Simulation summary

[r2SCAN+rVV10] a-SiO2 slab with 4.1 surface OH per nm², reaction Hthd → thd* + H* (by O-H scission, opening one of the surface's Si-O bonds; Hthd = 2,2,6,6-tetramethyl-3,5-heptanedione (enol)), simulation cell cross-section 1.45 nm² (remark: this method missed its lab check on barriers; one patch of a glass that a learned potential made; the slab has a lower form): barrier height measured from the adsorbed state = 1.38 eV, saddle-point energy relative to the isolated reactants = 0.12 eV
[r2SCAN+rVV10] clean silicon (001) 2×1 surface with SB steps of the rebonded type, reaction AsH2C(CH3)3(g) → AsHC(CH3)3* + H* (dissociative adsorption) at the two atoms of the upper terrace's last dimer (bare Si and bare Si), periodic surface cell, 4.73 nm² (remark: this method missed its lab check on barriers; a bare dimer is flat rather than buckled in some state; other bonds change too; the steps were kept buckled, though a level form with spins is lower in some methods): ΔE‡ (from the adsorbed state) = 0.85 eV